{"formula": "CoNiInSb", "sg": "Pmma", "xc": "DFT (PBEsol)", "lattice parameter along the a axis [Å]": 4.986, "lattice constant b [Å]": 3.949, "lattice constant c [Å]": 6.796, "D_calc [g/cm3]": 8.792, "avg. NN distance rNN [Å]": 2.531, "minimum first-shell coordination distance d_min of Ni [Å]": 2.493}
{"formula": "Ga₃N₂P", "sg": "R32, #155", "case": "lattice fixed to that of Ga₃N₂As", "xc": "HSE12s", "computed minimum direct band gap [eV]": 3.009, "harmonic mean of the directional hole effective masses [m_0]": 1.744}
{"formula": "Ag2HfSSe2", "sg": "C2/m", "xc": "OFR2", "harmonic mean of the directional hole effective masses [m_0]": 0.790}
{"formula": "BaCa₂Zn₁₁", "sg": "Immm, #71", "xc": "r2SCAN meta-GGA", "computed band-gap energy [eV]": 0.00}